Simulation summary

GeSe(100) with a TiN(100) overlayer
functional: r²SCAN+rVV10 with HSE06 band edges
remark: this method failed a lab check: a barrier's change between two metals on one substrate
Schottky barrier Φ_n: 0.16 eV
Schottky barrier Φ_p: 1.17 eV

Au₃In/GaAs(100) Schottky junction
functional: r²SCAN with HSE06 band edges
remark: this method failed its lab check
Schottky barrier Φ_n: 0.81 eV
Schottky barrier Φ_p: 0.41 eV

PdCu₃/ZnO(0001̄) Schottky junction
functional: r²SCAN with HSE06 band edges
remark: this method failed its lab check
Schottky barrier Φ_n: 0.39 eV
Schottky barrier Φ_p: 2.11 eV

CoSi₂/H-terminated diamond(110) Schottky junction
functional: r²SCAN with HSE06 band edges
remark: this method failed its lab check
Schottky barrier Φ_n: 4.78 eV
Schottky barrier Φ_p: 0.51 eV

CaO(100) with a Rh(100) overlayer
functional: r²SCAN+rVV10 with HSE06 band edges
remark: this method failed a lab check: a barrier's change between two metals on one substrate
Schottky barrier Φ_n: 2.52 eV
Schottky barrier Φ_p: 2.79 eV

NiFe₂O₄(100) [spinel (110)] with a Ta(110) overlayer
functional: r²SCAN+rVV10 with HSE06 band edges
remark: this method failed a lab check: a barrier's change between two metals on one substrate
Schottky barrier Φ_n: 0.92 eV
Schottky barrier Φ_p: 1.60 eV

Ta(110)/ZrO₂(100) (polar orthorhombic hafnia structure) stack
functional: r²SCAN+rVV10 with HSE06 band edges
Schottky barrier Φ_n: 1.28 eV

Ag(111)/LiF(110) (rock salt structure) stack
functional: r²SCAN+rVV10 with HSE06 band edges
Schottky barrier Φ_n: 6.09 eV